hafnium zirconium titanium oxide (HfZrTi$_{2}$O$_{8}$) in P1 | PBE | mean Hf–neighbor distance (7 nearest neighbors): 2.156 Å
ordered Hf$_{0.5}$Ti$_{0.5}$O$_{2}$ in Pc | PBEsol | mean Hf–neighbor distance (7 nearest neighbors): 2.133 Å
HfZrCSi in Pmc2$_{1}$ | r2SCAN | mean Hf–neighbor distance (7 nearest neighbors): 2.644 Å
ordered Hf$_{0.75}$Zr$_{0.25}$O$_{2}$ in P2$_{1}$ | PBEsol | mean Hf–neighbor distance (7 nearest neighbors): 2.131 Å | mean Zr–neighbor distance (7 nearest neighbors): 2.148 Å
monoclinic HfO$_{2}$ | PBE | mean Hf–neighbor distance (7 nearest neighbors): 2.153 Å